crystal, system, method, remark, result
β-Si₃N₄(0001) terminated with 6.0 NH₂ and 6.0 NH groups per nm², "reaction Ga-N-H* + TaCl5 → Ga-N-TaCl4* + HCl (next cycle's ligand exchange; following N-H* + GaMe3 → N-GaMe2* + CH4 and then N-GaMe2* + NH3 → N-GaMe(NH2)* + CH4 and then N-GaMe(NH2)* + NH3 → N-Ga(NH2)2* + CH4; the grafted Ga is bonded to one N and one NH2 of the surface), 1.50 nm² surface cell", transition-state theory on r2SCAN+rVV10, this method missed its lab check on barriers; the products lie above the transition state, log₁₀ of the barrier-crossing rate constant (s⁻¹) from an intermediate at 100 °C 5.7; log₁₀ of the barrier-crossing rate constant (s⁻¹) from an intermediate at 200 °C 7.5; log₁₀ of the barrier-crossing rate constant (s⁻¹) from an intermediate at 300 °C 8.7; log₁₀ of the barrier-crossing rate constant (s⁻¹) from an intermediate at 400 °C 9.6
bare (111)-oriented nickel surface, "ordered monolayer of the amine C18H39N (R-NH2 → RNH2*, R = octadecyl), 5.5 molecules/nm², 2 per cell", r2SCAN+rVV10 on rev-vdW-DF2 geometries, not checked against measurements, reaction energy per molecule relative to the uncoated surface and gas-phase molecules (negative = favorable) -2.32 eV; work function of the surface without the monolayer 5.01 eV
reaction Ti(N(CH3)2)2Cl2* + SiH3* → Ti(N(CH3)2)2Cl* + SiH3Cl* on Si/Ti-terminated C54-TiSi2(131) (axes a < b < c), -, optB88-vdW//rev-vdW-DF2, the same calculation in rev-vdW-DF2 missed its lab check, reaction barrier referenced to the separately adsorbed reactants 1.17 eV
3C polytype of SiC (F-43m) with lead substituting for 6.25% of the carbon at a dopant density of 3.0×10²¹ cm⁻³, "neutral dopants in a periodic supercell, undoped r2SCAN lattice parameters, without SOC", TASK on r2SCAN geometries, not checked against measurements; the doped cell is a semimetal; the valence band edge is ill-defined, "theoretical average energy of the next-to-lowest dopant band within the band gap, referenced to the valence-band maximum 1.07 eV; theoretical E_min − E_VBM of the second-lowest impurity band in the gap 0.71 eV; theoretical upper band edge of the 2nd-lowest gap impurity band above the VB edge 1.50 eV; filling fraction of the second-lowest in-gap impurity band 99 %; Pb site projection of the second-lowest in-gap defect band 32 %; Pb-neighbor share of the second-lowest in-gap impurity band 20 %"